Computed values

With binary-encounter-Bethe (BEB) theory on G0W0 levels//ωB97X-D3(BJ), we obtain for gaseous AlMeCl (name: chloro(methyl)aluminium) (remark: not checked against measurements) a total electron-impact ionization cross section at 10 eV of 0.307 Å², a total electron-impact ionization cross section at 12 eV of 0.682 Å², a total electron-impact ionization cross section at 15 eV of 2.11 Å², a total electron-impact ionization cross section at 20 eV of 4.73 Å², a total electron-impact ionization cross section at 30 eV of 7.90 Å² and a total electron-impact ionization cross section at 50 eV of 10.0 Å².

With binary-encounter-Bethe (BEB) theory on G0W0 levels//ωB97X-D3(BJ), we obtain for gaseous SnCl3(acac) (name: (acetylacetonato)trichlorotin) (remark: not checked against measurements) a total electron-impact ionization cross section at 10 eV of 0.00820 Å², a total electron-impact ionization cross section at 12 eV of 0.621 Å², a total electron-impact ionization cross section at 15 eV of 3.71 Å², a total electron-impact ionization cross section at 20 eV of 10.1 Å², a total electron-impact ionization cross section at 30 eV of 19.3 Å² and a total electron-impact ionization cross section at 50 eV of 26.9 Å².

With binary-encounter-Bethe (BEB) theory on G0W0 levels//ωB97X-D3(BJ), we obtain for gaseous FeI2(CO)3 (name: tricarbonyldiiodoiron) (remark: not checked against measurements; a ground state's spin is unsure) a total electron-impact ionization cross section at 10 eV of 0.535 Å², a total electron-impact ionization cross section at 12 eV of 2.51 Å², a total electron-impact ionization cross section at 15 eV of 5.43 Å², a total electron-impact ionization cross section at 20 eV of 9.67 Å², a total electron-impact ionization cross section at 30 eV of 16.3 Å² and a total electron-impact ionization cross section at 50 eV of 21.4 Å².

With binary-encounter-Bethe (BEB) theory on Hartree-Fock orbitals with an ωB97M-V threshold, we obtain for gaseous Pd(OH)(hfac) (name: (hexafluoroacetylacetonato)(hydroxo)palladium) (remark: not checked against measurements) a total electron-impact ionization cross section at 10 eV of 0.0432 Å², a total electron-impact ionization cross section at 12 eV of 0.336 Å², a total electron-impact ionization cross section at 15 eV of 1.10 Å², a total electron-impact ionization cross section at 20 eV of 3.42 Å², a total electron-impact ionization cross section at 30 eV of 9.46 Å² and a total electron-impact ionization cross section at 50 eV of 16.6 Å².

Calculations on gaseous P(SiMe3)Cl2 (name: dichloro(trimethylsilyl)phosphine) with binary-encounter-Bethe (BEB) theory on Hartree-Fock orbitals with an ωB97M-V threshold (remark: not checked against measurements) yield a total electron-impact ionization cross section at 10 eV of 0.306 Å², a total electron-impact ionization cross section at 12 eV of 0.792 Å², a total electron-impact ionization cross section at 15 eV of 2.72 Å², a total electron-impact ionization cross section at 20 eV of 7.77 Å², a total electron-impact ionization cross section at 30 eV of 14.7 Å² and a total electron-impact ionization cross section at 50 eV of 20.2 Å².

Calculations on gaseous W(O)H (name: hydridooxotungsten) with binary-encounter-Bethe (BEB) theory on G0W0 levels//ωB97X-D3(BJ) (remark: not checked against measurements) yield a total electron-impact ionization cross section at 10 eV of 0.266 Å², a total electron-impact ionization cross section at 12 eV of 0.784 Å², a total electron-impact ionization cross section at 15 eV of 1.96 Å², a total electron-impact ionization cross section at 20 eV of 3.79 Å², a total electron-impact ionization cross section at 30 eV of 5.93 Å² and a total electron-impact ionization cross section at 50 eV of 7.44 Å².